DFT results

1. A15 Nb₃Ge, uniaxial strain ∥ [001]: +3%, transverse dimensions constant: hybrid DFT (HSE06) density of states within about 0.2 eV of the Fermi level 0.869 states/eV per atom
2. monoclinic AuAgS₂ (C2/m, #12): DFT (LDA) (remark: without LO-TO splitting) highest zone-center phonon frequency 320 cm-1
3. SrCd2C3N6 (C2/m): DFT (r2SCAN) volume 14 Å³/atom
4. TeSe2 (C2), -3% uniaxial strain along [010], other dimensions held: r²SCAN+D3(BJ) energy relative to the unstrained cell 2.305 meV/atom, uniaxial stress, positive in tension -0.919 GPa
5. monoclinic Hf₂HgZnLa₂As₆ (Pm, #6): DFT-PBEsol transverse speed of sound in a polycrystal 2.207 km/s, elastic Debye temperature 259.3 K
6. tetragonal Ga₄AuRu₂ (I4/mmm, #139): DFT (r2SCAN) formation energy -0.2 eV/atom
7. tetragonal Ca₄AsSbO (I4mm, #107), +1.6% biaxial strain in (100), no Poisson relaxation: DFT (LDA) (remark: without LO-TO splitting) highest zone-center phonon frequency 394 cm-1
8. IrAgCu2 (P4/mmm), at 2.5 GPa: HISS lowest optical phonon at the zone centre (negative if imaginary) 85.94 cm⁻¹